DFT results

PBEsol run on Zr₄CAs₄ [I4/mmm, No. 139], (100)-oriented surface, t_film = 9.3 Å finished: electron affinity (EA) = 4.20 eV
revPBE run on ordered GeS₀.₅Se₀.₅, free-standing 2D crystal finished: electron affinity (EA) = 3.14 eV